Simulation summary

Crystal	System	Functional	Remark	Result
*Al(C2H5)2(CH3O) → *Al(C2H5)2 + *CH3O on the Al-terminated (110) facet of Al3Ta	-	harmonic transition-state theory on rev-vdW-DF2	this method missed its lab check on barriers	log10 of the forward rate constant in s⁻¹ (200 °C) 8.2; log10 of the forward rate constant in s⁻¹ (300 °C) 9.0; log10 of the forward rate constant in s⁻¹ (400 °C) 9.6; log10 of the backward rate constant in s⁻¹ (300 °C, per site at unit coverages) 12.7; log10 of the reaction probability per collision from the gas (300 °C) 0.0
cleavage of adsorbed SiH2OC(CF3)(CHC(CF3)(O)) into surface-bound hexafluoroacetylacetonate and SiH2 on the (211) face of iridium	hfac: hexafluoroacetylacetonate	harmonic transition-state theory on r2SCAN+rVV10//rev-vdW-DF2	the same calculation in rev-vdW-DF2 missed its lab check on barriers; a pose with a barely broken bond is lower	log10 of the forward rate constant in s⁻¹ (200 °C) 0.7; log10 of the forward rate constant in s⁻¹ (300 °C) 2.9; log10 of the forward rate constant in s⁻¹ (400 °C) 4.4
CH3C(CH)CH2* + O* → CH3C(CH)CH* + OH* step on the (110) surface of W	-	harmonic transition-state theory on r2SCAN+rVV10//rev-vdW-DF2	the same calculation in rev-vdW-DF2 missed its lab check on barriers	log10 of the forward rate constant in s⁻¹ (200 °C, per site at unit coverages) -0.7; log10 of the forward rate constant in s⁻¹ (300 °C, per site at unit coverages) 1.7; log10 of the forward rate constant in s⁻¹ (400 °C, per site at unit coverages) 3.4; log10 of the backward rate constant in s⁻¹ (300 °C, per site at unit coverages) 7.9
SiH4_ads + Cl_ads → SiH3_ads + HCl_ads on the Si termination of hexagonal MoSi2(10-11)	-	harmonic transition-state theory on r2SCAN+rVV10//rev-vdW-DF2	the same calculation in rev-vdW-DF2 missed its lab check on barriers	log10 of the forward rate constant in s⁻¹ (200 °C, per site at unit coverages) -6.4; log10 of the forward rate constant in s⁻¹ (300 °C, per site at unit coverages) -3.2; log10 of the forward rate constant in s⁻¹ (400 °C, per site at unit coverages) -1.0; log10 of the backward rate constant in s⁻¹ (300 °C, per site at unit coverages) 1.4
the reaction CHC(C)OH* → CHC(C)O* + H* on Cu(111)	-	harmonic transition-state theory on optB88-vdW//rev-vdW-DF2	the same calculation in rev-vdW-DF2 missed its lab check on barriers	log10 of the forward rate constant in s⁻¹ (200 °C) -2.4; log10 of the forward rate constant in s⁻¹ (300 °C) 0.4; log10 of the forward rate constant in s⁻¹ (400 °C) 2.4; log10 of the backward rate constant in s⁻¹ (300 °C, per site at unit coverages) 5.3
Co(CH2CHCH2)(CO)3* + O* → Co(CH2CHCH)(CO)3* + OH* step on the (0001) surface of Co	-	harmonic transition-state theory on r2SCAN+rVV10//rev-vdW-DF2	the same calculation in rev-vdW-DF2 missed its lab check on barriers; its magnetic state may differ from rev-vdW-DF2's	log10 of the forward rate constant in s⁻¹ (200 °C, per site at unit coverages) 4.7; log10 of the forward rate constant in s⁻¹ (300 °C, per site at unit coverages) 6.2; log10 of the forward rate constant in s⁻¹ (400 °C, per site at unit coverages) 7.3; log10 of the backward rate constant in s⁻¹ (300 °C, per site at unit coverages) 2.0
decomposition of C2H5* into C2H4* and H* over Ni/Si-terminated NiSi(010) (lattice constants ordered b < a < c)	-	harmonic transition-state theory on RPBE//rev-vdW-DF2	-	log10 of the forward rate constant in s⁻¹ (200 °C) -1.8; log10 of the forward rate constant in s⁻¹ (300 °C) 0.6; log10 of the forward rate constant in s⁻¹ (400 °C) 2.4; log10 of the backward rate constant in s⁻¹ (300 °C, per site at unit coverages) -1.0
reaction SiHN(C(CH3)(NCH3))(CH3)* → SiN(C(CH3)(NCH3))(CH3)* + H* on Sc/Si-terminated ScSi(010) (axes c < a < b)	-	harmonic transition-state theory on rev-vdW-DF2	this method missed its lab check on barriers; the program warned about an electronic state	log10 of the forward rate constant in s⁻¹ (200 °C) 9.2; log10 of the forward rate constant in s⁻¹ (300 °C) 10.0; log10 of the forward rate constant in s⁻¹ (400 °C) 10.5; log10 of the backward rate constant in s⁻¹ (300 °C, per site at unit coverages) 7.9
step with initial state CN* and final state C* + N* on Mo (110)	-	harmonic transition-state theory on optB88-vdW//rev-vdW-DF2	the same calculation in rev-vdW-DF2 missed its lab check on barriers	log10 of the forward rate constant in s⁻¹ (200 °C) -1.6; log10 of the forward rate constant in s⁻¹ (300 °C) 1.0; log10 of the forward rate constant in s⁻¹ (400 °C) 2.8; log10 of the backward rate constant in s⁻¹ (300 °C, per site at unit coverages) -4.0
dissociation of adsorbed MoO into adsorbed Mo and O on Si-terminated Mo5Si3(110)	-	harmonic transition-state theory on optB88-vdW//rev-vdW-DF2	the same calculation in rev-vdW-DF2 missed its lab check on barriers; the saddle has no imaginary mode on a rigid slab	log10 of the forward rate constant in s⁻¹ (200 °C) 4.7; log10 of the forward rate constant in s⁻¹ (300 °C) 6.0; log10 of the forward rate constant in s⁻¹ (400 °C) 6.9; log10 of the backward rate constant in s⁻¹ (300 °C, per site at unit coverages) 8.6
the reaction cyclo[CH2CH2CH2CH2CH2CH]* → cyclo[CH2CH2CH2CH2CHCH]* + H* on Si-terminated C54-TiSi2(111)	-	harmonic transition-state theory on rev-vdW-DF2	this method missed its lab check on barriers	log10 of the forward rate constant in s⁻¹ (200 °C) -0.7; log10 of the forward rate constant in s⁻¹ (300 °C) 1.6; log10 of the forward rate constant in s⁻¹ (400 °C) 3.3; log10 of the backward rate constant in s⁻¹ (300 °C, per site at unit coverages) 4.5
the reaction CHCCHCC* → CHCC* + CHC* on Al/Ir-terminated IrAl(110)	-	harmonic transition-state theory on rev-vdW-DF2	this method missed its lab check on barriers	log10 of the forward rate constant in s⁻¹ (200 °C) -9.3; log10 of the forward rate constant in s⁻¹ (300 °C) -5.3; log10 of the forward rate constant in s⁻¹ (400 °C) -2.5; log10 of the backward rate constant in s⁻¹ (300 °C, per site at unit coverages) 3.3
reaction Rh(Cp)* + H* → Rh* + CpH* on Si-terminated MnP-type RhSi(011) (axes b < a < c)	-	harmonic transition-state theory on optB88-vdW//rev-vdW-DF2	the same calculation in rev-vdW-DF2 missed its lab check on barriers; the path may rise further; only an estimate, as no saddle converged	log10 of the forward rate constant in s⁻¹ (200 °C, per site at unit coverages) -11.9; log10 of the forward rate constant in s⁻¹ (300 °C, per site at unit coverages) -7.7; log10 of the forward rate constant in s⁻¹ (400 °C, per site at unit coverages) -4.8; log10 of the backward rate constant in s⁻¹ (300 °C, per site at unit coverages) 0.9
surface step cyclo[CH(SiI)CHCHCHCH]* → cyclo[CH(Si)CHCHCHCH]* + I* on the Ru/Si-terminated CsCl-type RuSi(110) surface	-	harmonic transition-state theory on RPBE//rev-vdW-DF2	close to its periodic image, so may depend on the cell's size; the barrier may be far too high, as the path may not begin at the reactant's lowest pose; DFT didn't follow the whole path	log10 of the forward rate constant in s⁻¹ (200 °C) 4.6; log10 of the forward rate constant in s⁻¹ (300 °C) 6.0; log10 of the forward rate constant in s⁻¹ (400 °C) 6.9; log10 of the backward rate constant in s⁻¹ (300 °C, per site at unit coverages) 8.5
dissociation of adsorbed NO into adsorbed N and O on Si-terminated CoSi2(111)	-	harmonic transition-state theory on RPBE//rev-vdW-DF2	-	log10 of the forward rate constant in s⁻¹ (200 °C) 7.6; log10 of the forward rate constant in s⁻¹ (300 °C) 8.6; log10 of the forward rate constant in s⁻¹ (400 °C) 9.3
Al(C2H5)3* + RuCl4* → Al(C2H5)3Cl* + RuCl3* step on the (100) surface of RuAl with Al termination	-	harmonic transition-state theory on optB88-vdW//rev-vdW-DF2	the same calculation in rev-vdW-DF2 missed its lab check on barriers; close to its periodic image, so may depend on the cell's size; only an estimate, as no saddle converged	log10 of the forward rate constant in s⁻¹ (200 °C, per site at unit coverages) 9.6; log10 of the forward rate constant in s⁻¹ (300 °C, per site at unit coverages) 10.1; log10 of the forward rate constant in s⁻¹ (400 °C, per site at unit coverages) 10.5
surface reaction CH3CH2OH_ads → CH3CH2O_ads + H_ads on single-crystal Rh(111)	-	harmonic transition-state theory on rev-vdW-DF2	this method missed its lab check on barriers	log10 of the forward rate constant in s⁻¹ (200 °C) 6.5; log10 of the forward rate constant in s⁻¹ (300 °C) 7.6; log10 of the forward rate constant in s⁻¹ (400 °C) 8.4; log10 of the backward rate constant in s⁻¹ (300 °C, per site at unit coverages) 5.1; log10 of the reaction probability per collision from the gas (300 °C) -2.5
reaction Rh(CH3CH(CH2)CH3)(PF3)2* → Rh(CH3C(CH2)CH3)(PF3)2* + H* on Al/Rh-terminated RhAl(110)	-	harmonic transition-state theory on rev-vdW-DF2	this method missed its lab check on barriers; further bonds break past the saddle	log10 of the forward rate constant in s⁻¹ (200 °C) 9.3; log10 of the forward rate constant in s⁻¹ (300 °C) 10.1; log10 of the forward rate constant in s⁻¹ (400 °C) 10.6
the reaction CCHCHCHC* → CHCHC* + CHC* on Si-terminated NiSi2(111)	-	harmonic transition-state theory on rev-vdW-DF2	this method missed its lab check on barriers; the surface itself rearranges	log10 of the forward rate constant in s⁻¹ (200 °C) 0.8; log10 of the forward rate constant in s⁻¹ (300 °C) 2.9; log10 of the forward rate constant in s⁻¹ (400 °C) 4.4
decomposition of chemisorbed or physisorbed CH3NH to surface-bound CH3N and H on Al/Sc-terminated Al3Sc(111)	-	harmonic transition-state theory on optB88-vdW//rev-vdW-DF2	the same calculation in rev-vdW-DF2 missed its lab check on barriers	log10 of the forward rate constant in s⁻¹ (200 °C) 5.8; log10 of the forward rate constant in s⁻¹ (300 °C) 7.1; log10 of the forward rate constant in s⁻¹ (400 °C) 8.0; log10 of the backward rate constant in s⁻¹ (300 °C, per site at unit coverages) -0.4
surface reaction cyclo[C(C)CCHCHCHCH](a) → CCHCHCHCHCC(a) on the Ru(10-15) facet	-	harmonic transition-state theory on r2SCAN+rVV10//rev-vdW-DF2	the same calculation in rev-vdW-DF2 missed its lab check on barriers	log10 of the forward rate constant in s⁻¹ (200 °C) 4.7; log10 of the forward rate constant in s⁻¹ (300 °C) 6.2; log10 of the forward rate constant in s⁻¹ (400 °C) 7.3; log10 of the backward rate constant in s⁻¹ (300 °C) 8.7
decomposition of chemisorbed or physisorbed CHNH2 to surface-bound CNH2 and H on Si/Ti-terminated Ti5Si3(0001)	-	harmonic transition-state theory on r2SCAN+rVV10//rev-vdW-DF2	the same calculation in rev-vdW-DF2 missed its lab check on barriers; run without spin, with rev-vdW-DF2's change with spin added; the program warned about an electronic state	log10 of the forward rate constant in s⁻¹ (200 °C) 6.0; log10 of the forward rate constant in s⁻¹ (300 °C) 7.3; log10 of the forward rate constant in s⁻¹ (400 °C) 8.2; log10 of the backward rate constant in s⁻¹ (300 °C, per site at unit coverages) -2.1
reaction Ti(N(CH3)2)2(Cp)* → Ti(N(CH3)2)2* + (Cp)* on N/Ti-terminated TiN(100)	-	harmonic transition-state theory on optB88-vdW//rev-vdW-DF2	the same calculation in rev-vdW-DF2 missed its lab check on barriers; DFT didn't follow the whole path	log10 of the forward rate constant in s⁻¹ (200 °C) 3.3; log10 of the forward rate constant in s⁻¹ (300 °C) 5.2; log10 of the forward rate constant in s⁻¹ (400 °C) 6.6; log10 of the backward rate constant in s⁻¹ (300 °C, per site at unit coverages) 9.7
*SiHBr3 → *SiHBr2 + *Br on Mo3Si(110) (Si-terminated)	-	harmonic transition-state theory on r2SCAN+rVV10//rev-vdW-DF2	the same calculation in rev-vdW-DF2 missed its lab check on barriers; it probably has a faster way to split; DFT didn't follow the whole path	log10 of the forward rate constant in s⁻¹ (200 °C) 12.2; log10 of the forward rate constant in s⁻¹ (300 °C) 12.2; log10 of the forward rate constant in s⁻¹ (400 °C) 12.3; log10 of the backward rate constant in s⁻¹ (300 °C, per site at unit coverages) 1.1; log10 of the reaction probability per collision from the gas (300 °C) -0.1
reaction AlH3(N(CH3)3)* → AlH3* + N(CH3)3* on Al-terminated θ-CuAl2(001) precovered with 21.9 Cu per nm²	A = 1.46 nm²	harmonic transition-state theory on r2SCAN+rVV10//rev-vdW-DF2	the same calculation in rev-vdW-DF2 missed its lab check on clean surfaces' barriers; the surface itself rearranges; the layer rearranges into a lower form than its reference; an adsorbed state may be short-lived; it may split as it lands; the layer has a lower arrangement that the search missed; the barrier may be far too high, as the path may not begin at the reactant's lowest pose; counts from the reactant's rearranged layer; the top may be too high, as its layer is in a higher form than the reactant's; the layer is metastable; may be too fast, as any rise to the separated fragments isn't counted	log10 of the forward rate constant in s⁻¹ (200 °C) 6.2; log10 of the forward rate constant in s⁻¹ (300 °C) 7.6; log10 of the forward rate constant in s⁻¹ (400 °C) 8.6
the reaction CHNH* → CH* + NH* on Co/Si-terminated CoSi(100)	-	harmonic transition-state theory on rev-vdW-DF2	this method missed its lab check on barriers	log10 of the forward rate constant in s⁻¹ (200 °C) 0.0; log10 of the forward rate constant in s⁻¹ (300 °C) 2.3; log10 of the forward rate constant in s⁻¹ (400 °C) 3.9; log10 of the backward rate constant in s⁻¹ (300 °C, per site at unit coverages) 2.0
decomposition of adsorbed Al(CH3CH(CH2)CH3)2Cl to adsorbed Al(CH3CH(CH2)CH3)2 and adsorbed Cl on NiAl(110) terminated by both Al and Ni	-	harmonic transition-state theory on r2SCAN+rVV10//rev-vdW-DF2	the same calculation in rev-vdW-DF2 missed its lab check on barriers; the saddle has no imaginary mode on a rigid slab	log10 of the forward rate constant in s⁻¹ (200 °C) 10.8; log10 of the forward rate constant in s⁻¹ (300 °C) 11.1; log10 of the forward rate constant in s⁻¹ (400 °C) 11.4; log10 of the backward rate constant in s⁻¹ (300 °C, per site at unit coverages) 11.0; log10 of the reaction probability per collision from the gas (300 °C) 0.0
cleavage of nitrogen from surface-bound CCN, with C2 and N both staying adsorbed, on tetragonal WSi2(112) terminated by silicon	-	harmonic transition-state theory on r2SCAN+rVV10//rev-vdW-DF2	the same calculation in rev-vdW-DF2 missed its lab check on barriers; a much lower path may exist	log10 of the forward rate constant in s⁻¹ (200 °C) -5.6; log10 of the forward rate constant in s⁻¹ (300 °C) -2.4; log10 of the forward rate constant in s⁻¹ (400 °C) -0.1; log10 of the backward rate constant in s⁻¹ (300 °C, per site at unit coverages) 1.5
*CH3NH → *CH3N + *H on TaSi2(10-12) (Si-terminated)	-	harmonic transition-state theory on optB88-vdW//rev-vdW-DF2	the same calculation in rev-vdW-DF2 missed its lab check on barriers	log10 of the forward rate constant in s⁻¹ (200 °C) 2.6; log10 of the forward rate constant in s⁻¹ (300 °C) 4.5; log10 of the forward rate constant in s⁻¹ (400 °C) 5.9; log10 of the backward rate constant in s⁻¹ (300 °C, per site at unit coverages) 1.1
reaction CNH* → NH* + C* on N-terminated ε-TaN(10-11)	-	harmonic transition-state theory on r2SCAN+rVV10//rev-vdW-DF2	the same calculation in rev-vdW-DF2 missed its lab check on barriers	log10 of the forward rate constant in s⁻¹ (200 °C) -1.7; log10 of the forward rate constant in s⁻¹ (300 °C) 0.9; log10 of the forward rate constant in s⁻¹ (400 °C) 2.8; log10 of the backward rate constant in s⁻¹ (300 °C, per site at unit coverages) -4.3
the reaction NH* → H* + N* on Al/Co-terminated CoAl(110)	-	harmonic transition-state theory on RPBE//rev-vdW-DF2	-	log10 of the forward rate constant in s⁻¹ (200 °C) -0.1; log10 of the forward rate constant in s⁻¹ (300 °C) 2.3; log10 of the forward rate constant in s⁻¹ (400 °C) 4.0; log10 of the backward rate constant in s⁻¹ (300 °C, per site at unit coverages) 0.9
the reaction Si(CH3)(N(C(CH3)(NCH3))(CH3))* → Me-amd* + SiCH3* on Ni(111)	Me-amd: N,N'-dimethylacetamidinate	harmonic transition-state theory on rev-vdW-DF2	this method missed its lab check on barriers	log10 of the forward rate constant in s⁻¹ (200 °C) 10.8; log10 of the forward rate constant in s⁻¹ (300 °C) 11.1; log10 of the forward rate constant in s⁻¹ (400 °C) 11.4; log10 of the backward rate constant in s⁻¹ (300 °C, per site at unit coverages) 8.8